orthorhombic antipolar HfO₂ (space group No. 61, Pbca) containing scandium on 6.25% of its cation sites and charge-balancing oxygen vacancies on 1.56% of its O sites, clamped to the polar phase's (001) plane at 0% biaxial strain, in its own lowest orientation, one quasi-random Hf30Sc2O63 cell | r2SCAN (remark: not checked against measurements) | energy relative to the polar Pca21 film -10.8 meV per formula unit
polar orthorhombic ZrO₂ (space group 29) with cation-site Gd at 12.5% and compensating O vacancies on 3.12% of the O sublattice, clamped to the polar phase's (001) plane at 0% biaxial strain, in its own lowest orientation, one quasi-random Zr28Gd4O62 cell | HSE06 on r²SCAN+rVV10 geometries (remark: not checked against measurements; a more distorted form of the stress-free polar phase is lower) | energy relative to the polar Pca21 film 0.0 meV per formula unit
Al/Ta co-substituted ZrO₂ (monoclinic, P21/c) with cation fractions of 6.25% and 6.25%, respectively, clamped to the polar phase's (001) plane at 0% biaxial strain, in its own lowest orientation, one quasi-random Zr28Al2Ta2O64 cell | HSE06 on r²SCAN+rVV10 geometries (remark: not checked against measurements) | energy relative to the polar Pca21 film -38.4 meV per formula unit
orthorhombic antipolar HfO₂ (space group No. 61, Pbca) containing erbium on 6.25% of its cation sites and charge-balancing oxygen vacancies on 1.56% of its O sites, clamped to the polar phase's (001) plane at -2% biaxial strain, in its own lowest orientation, one quasi-random Hf30Er2O63 cell | HSE06 on r²SCAN+rVV10 geometries (remark: not checked against measurements) | energy relative to the polar Pca21 film -48.1 meV per formula unit
O-deficient monoclinic ZrO₂ (P21/c) with 3.12% of O sites vacant and uncompensated, clamped to the polar phase's (001) plane at 0% biaxial strain, in its own lowest orientation, Zr32O62 cell | LDA (remark: not checked against measurements) | energy relative to the polar Pca21 film -28.1 meV per formula unit
tetragonal (P42/nmc) ZrO2 with Ba on 6.25% of the cation sites and compensating vacancies on 3.12% of the O sites, clamped to the polar phase's (001) plane at 0% biaxial strain, in its own lowest orientation, one quasi-random Zr30Ba2O62 cell | HSE06 on r²SCAN+rVV10 geometries (remark: the same calculation in r2SCAN+rVV10 missed its lab check; the tetragonal cell is distorted, and is tetragonal only on average) | energy relative to the polar Pca21 film 33.4 meV per formula unit
polar orthorhombic (Pca21) Hf0.5Zr0.5O2 with Lu on 6.25% of the cation sites and compensating vacancies on 1.56% of the O sites, clamped to the polar phase's (111) plane at -2% biaxial strain, in its own lowest orientation, one quasi-random Hf15Zr15Lu2O63 cell | PBEsol (remark: not checked against measurements) | energy relative to the polar Pca21 film -0.7 meV per formula unit
vacancy-compensated, anion-doped Pca2₁ Hf₀.₅Zr₀.₅O₂ with N on 3.12% of anion sites and 1.56% of O sites empty, clamped to the polar phase's (001) plane at 0% biaxial strain, in its own lowest orientation, one quasi-random Hf16Zr16O61N2 cell | LDA (remark: not checked against measurements) | energy relative to the polar Pca21 film 0.0 meV per formula unit
monoclinic (P21/c) ZrO2 with La on 6.25% of the cation sites and Ta on 6.25% of the cation sites, clamped to the polar phase's (001) plane at +2% biaxial strain, in its own lowest orientation, one quasi-random Zr28La2Ta2O64 cell | HSE06 on r²SCAN+rVV10 geometries (remark: not checked against measurements) | energy relative to the polar Pca21 film -80.1 meV per formula unit
Hf₀.₅Zr₀.₅O₂ in the tetragonal P42/nmc phase with 6.25% aluminum and 6.25% tantalum substitution on the cation sublattice, clamped to the polar phase's (001) plane at -2% biaxial strain, in its own lowest orientation, one quasi-random Hf14Zr14Al2Ta2O64 cell | HSE06 on r²SCAN+rVV10 geometries (remark: the same calculation in r2SCAN+rVV10 missed its lab check; the tetragonal cell is distorted, and is tetragonal only on average) | energy relative to the polar Pca21 film 1.7 meV per formula unit
tetragonal (P42/nmc) HfO2 with uncompensated vacancies on 3.12% of the O sites, clamped to the polar phase's (111) plane at 0% biaxial strain, in its own lowest orientation, Hf32O62 cell | r2SCAN (remark: the same calculation in r2SCAN+rVV10 missed its lab check; the tetragonal cell has distorted in this method) | energy relative to the polar Pca21 film 72.5 meV per formula unit
P42/nmc-phase ZrO₂ (tetragonal), clamped to the polar phase's (101) plane at +2% biaxial strain, in its own lowest orientation | PBEsol (remark: the same calculation in r2SCAN+rVV10 missed its lab check) | energy relative to the polar Pca21 film 16.6 meV per formula unit
antipolar orthorhombic (Pbca) HfO2 with Ce on 12.5% of the cation sites, clamped to the polar phase's (111) plane at 0% biaxial strain, in its own lowest orientation, one quasi-random Hf28Ce4O64 cell | LDA (remark: not checked against measurements) | energy relative to the polar Pca21 film -6.9 meV per formula unit
polar orthorhombic HfO₂ (space group 29) with cation-site Be at 3.12% and compensating O vacancies on 1.56% of the O sublattice, clamped to the polar phase's (001) plane at -2% biaxial strain, in its own lowest orientation, one quasi-random Hf31BeO63 cell | r²SCAN+rVV10 (remark: not checked against measurements) | energy relative to the polar Pca21 film -19.7 meV per formula unit
monoclinic P21/c HfO₂ with 6.25% cation-site Ca doping and 3.12% of O sites vacant for charge compensation, clamped to the polar phase's (001) plane at 0% biaxial strain, in its own lowest orientation, one quasi-random Hf30Ca2O62 cell | r2SCAN (remark: not checked against measurements) | energy relative to the polar Pca21 film -30.9 meV per formula unit
orthorhombic antipolar HfO₂ (space group No. 61, Pbca) containing gadolinium on 6.25% of its cation sites and charge-balancing oxygen vacancies on 1.56% of its O sites, clamped to the polar phase's (001) plane at 0% biaxial strain, in its own lowest orientation, one quasi-random Hf30Gd2O63 cell | r²SCAN+rVV10 (remark: not checked against measurements) | energy relative to the polar Pca21 film -15.5 meV per formula unit
Hf₀.₅Zr₀.₅O₂ (monoclinic, P21/c), clamped to the polar phase's (101) plane at +3% biaxial strain, in its own lowest orientation, one quasi-random Hf16Zr16O64 cell | r2SCAN (remark: not checked against measurements) | energy relative to the polar Pca21 film -57.7 meV per formula unit
antipolar orthorhombic (Pbca) ZrO2 with Er on 6.25% of the cation sites and compensating vacancies on 1.56% of the O sites, clamped to the polar phase's (111) plane at 0% biaxial strain, in its own lowest orientation, one quasi-random Zr30Er2O63 cell | HSE06 on r²SCAN+rVV10 geometries (remark: not checked against measurements) | energy relative to the polar Pca21 film -3.0 meV per formula unit
polar orthorhombic Hf₀.₅Zr₀.₅O₂ (space group 29) with a cation-site Ce fraction of 6.25%, clamped to the polar phase's (001) plane at +3% biaxial strain, in its own lowest orientation, one quasi-random Hf15Zr15Ce2O64 cell | LDA (remark: not checked against measurements) | energy relative to the polar Pca21 film -18.8 meV per formula unit
Sr-doped, O-deficient tetragonal Hf₀.₅Zr₀.₅O₂ (P42/nmc) with Sr on 3.12% of cation sites and compensating vacancies on 1.56% of O sites, clamped to the polar phase's (001) plane at -3% biaxial strain, in its own lowest orientation, one quasi-random Zr16Hf15SrO63 cell | r2SCAN (remark: the same calculation in r2SCAN+rVV10 missed its lab check; the tetragonal cell has distorted in this method) | energy relative to the polar Pca21 film 13.2 meV per formula unit
polar orthorhombic (Pca21) ZrO2 with Sn on 6.25% of the cation sites, clamped to the polar phase's (001) plane at 0% biaxial strain, in its own lowest orientation, one quasi-random Zr30Sn2O64 cell | r²SCAN+rVV10 (remark: not checked against measurements) | energy relative to the polar Pca21 film 0.0 meV per formula unit
orthorhombic antipolar ZrO₂ (space group No. 61, Pbca) containing calcium on 6.25% of its cation sites and charge-balancing oxygen vacancies on 3.12% of its O sites, clamped to the polar phase's (111) plane at 0% biaxial strain, in its own lowest orientation, one quasi-random Zr30Ca2O62 cell | PBEsol (remark: not checked against measurements; the polar phase is strongly distorted) | energy relative to the polar Pca21 film -9.7 meV per formula unit
non-polar orthorhombic (Pbcn) HfO2 with La on 6.25% of the cation sites and compensating vacancies on 1.56% of the O sites, clamped to the polar phase's (001) plane at -1% biaxial strain, in its own lowest orientation, one quasi-random Hf30La2O63 cell | r2SCAN (remark: not checked against measurements) | energy relative to the polar Pca21 film 29.0 meV per formula unit
Y/Ta co-substituted Hf₀.₅Zr₀.₅O₂ (monoclinic, P21/c) with cation fractions of 6.25% and 6.25%, respectively, clamped to the polar phase's (001) plane at -2% biaxial strain, in its own lowest orientation, one quasi-random Hf14Zr14Y2Ta2O64 cell | HSE06 on r²SCAN+rVV10 geometries (remark: not checked against measurements) | energy relative to the polar Pca21 film -45.5 meV per formula unit
polar orthorhombic (Pca21) ZrO2 with La on 6.25% of the cation sites and compensating vacancies on 1.56% of the O sites, clamped to the polar phase's (001) plane at 0% biaxial strain, in its own lowest orientation, one quasi-random Zr30La2O63 cell | LDA (remark: not checked against measurements) | energy relative to the polar Pca21 film 0.0 meV per formula unit
orthorhombic antipolar Hf₀.₅Zr₀.₅O₂ (space group No. 61, Pbca) containing yttrium on 12.5% of its cation sites and charge-balancing oxygen vacancies on 3.12% of its O sites, clamped to the polar phase's (111) plane at 0% biaxial strain, in its own lowest orientation, one quasi-random Hf14Zr14Y4O62 cell | r2SCAN (remark: not checked against measurements) | energy relative to the polar Pca21 film -1.8 meV per formula unit
Y-doped, O-deficient tetragonal HfO₂ (P42/nmc) with Y on 12.5% of cation sites and compensating vacancies on 3.12% of O sites, clamped to the polar phase's (001) plane at -2% biaxial strain, in its own lowest orientation, one quasi-random Hf28Y4O62 cell | PBEsol (remark: the same calculation in r2SCAN+rVV10 missed its lab check; the tetragonal cell is distorted, and is tetragonal only on average) | energy relative to the polar Pca21 film -13.7 meV per formula unit
Sc-doped, O-deficient tetragonal Hf₀.₅Zr₀.₅O₂ (P42/nmc) with Sc on 12.5% of cation sites and compensating vacancies on 3.12% of O sites, clamped to the polar phase's (111) plane at 0% biaxial strain, in its own lowest orientation, one quasi-random Hf14Zr14Sc4O62 cell | r2SCAN (remark: the same calculation in r2SCAN+rVV10 missed its lab check) | energy relative to the polar Pca21 film 11.7 meV per formula unit
Ba-doped, O-deficient tetragonal Hf₀.₅Zr₀.₅O₂ (P42/nmc) with Ba on 3.12% of cation sites and compensating vacancies on 1.56% of O sites, clamped to the polar phase's (001) plane at +1% biaxial strain, in its own lowest orientation, one quasi-random Zr16Hf15BaO63 cell | LDA (remark: the same calculation in r2SCAN+rVV10 missed its lab check; the tetragonal cell is distorted, and is tetragonal only on average) | energy relative to the polar Pca21 film 54.7 meV per formula unit
ferroelectric Pca21-phase Hf₀.₅Zr₀.₅O₂ with uncompensated V_O (1.56% of O sites), clamped to the polar phase's (001) plane at +2% biaxial strain, in its own lowest orientation, one quasi-random Hf16Zr16O63 cell | LDA (remark: not checked against measurements) | energy relative to the polar Pca21 film -7.5 meV per formula unit
Ga-doped, O-deficient tetragonal Hf₀.₅Zr₀.₅O₂ (P42/nmc) with Ga on 12.5% of cation sites and compensating vacancies on 3.12% of O sites, clamped to the polar phase's (001) plane at 0% biaxial strain, in its own lowest orientation, one quasi-random Hf14Zr14Ga4O62 cell | PBEsol (remark: the same calculation in r2SCAN+rVV10 missed its lab check; the tetragonal cell is distorted, and is tetragonal only on average) | energy relative to the polar Pca21 film -19.7 meV per formula unit
orthorhombic antipolar Hf₀.₅Zr₀.₅O₂ (space group No. 61, Pbca) containing beryllium on 3.12% of its cation sites and charge-balancing oxygen vacancies on 1.56% of its O sites, clamped to the polar phase's (111) plane at 0% biaxial strain, in its own lowest orientation, one quasi-random Zr16Hf15BeO63 cell | PBEsol (remark: not checked against measurements) | energy relative to the polar Pca21 film -3.5 meV per formula unit